| Compound | Space group | Case | Method | Remark | Surface energy σ [J/m²] |
|---|---|---|---|---|---|
| Tl2LuSc5Te10 | C2/m | (201) surface | DFT (r2SCAN) | perhaps lowered by a distortion | 0.32 |
| SrMgBiH | P4/nmm, #129 | (101) slab | DFT (r2SCAN) | - | 0.55 |
| LiTaN₂ | I4̄2d, #122 | (111) slab | DFT (r2SCAN) | - | 1.91 |
| InAl4N5 | Cmc21 | (310) surface | r2SCAN+rVV10 | - | 2.37 |
| Os₂GeP₂S | Pm, #6 | (110) slab | DFT (r2SCAN) | may be polar | 1.51 |
| (C₂H₆)(CH₄)(HCl)₂(PCl₂F) | P1, #1 | (012) slab | r2SCAN+rVV10 | - | 0.08 |
| Mg₂In₂SeS₄ | P3̄m1, #164 | (0001) slab | r2SCAN+rVV10 | - | 0.13 |
| InSnBi | P63/mmc | (10-13) surface | r2SCAN+rVV10 | - | 0.51 |
| MgZr2O5 | Cmcm | (110) surface | DFT (r2SCAN) | - | 0.94 |
| ScCuAl₄ | P4/mmm, #123 | (100) slab | DFT (r2SCAN) | - | 1.39 |
| Ge₃Te₂Se | P3m1, #156 | (011̄3) slab | r2SCAN+rVV10 | - | 0.38 |
| LaOS | Cmce, #64 | (100) slab | DFT (r2SCAN) | may be polar | 1.78 |
| PoO₂ | Pa3̄, #205 | (111) slab | DFT (r2SCAN) | perhaps lowered by a distortion | 0.47 |
| FeCoSi₂ | P2₁, #4 | (210) slab | DFT (r2SCAN) | - | 2.22 |
| Mo₃C₂ | Pnnm, #58 | (111) slab | DFT (r2SCAN) | - | 2.45 |
| BaBi₃O₄SeCl | P4/nmm, #129 | (001) slab | DFT (r2SCAN) | - | 0.39 |